Simulation summary

crystal & case & method & substitution energy E$_{sub}$ [eV] \\
\hline
wurtzite BeO & O-site P (P$_{\mathrm{O}}$), 1/36 substitution & MACE-MPA-0+D3(BJ) (machine-learned potential) & 10.4 \\